Calculated properties

An Ag dopant on a Ge site in cristobalite-like GeSe2 [No. 122] was studied in DD-RSH-CAM (remark: this charge state isn't settled), where its shortest Ag–Se bond length, q = +3 equals 2.72 Å, its Ag displacement from the ideal lattice site, charge state +3 equals 1.71 Å, its shortest Ag–Se bond length, q = +2 equals 2.62 Å, its Ag displacement from the ideal lattice site, charge state +2 equals 1.90 Å, its shortest Ag–Se bond length, q = +1 equals 2.55 Å and its Ag displacement from the ideal lattice site, charge state +1 equals 1.80 Å.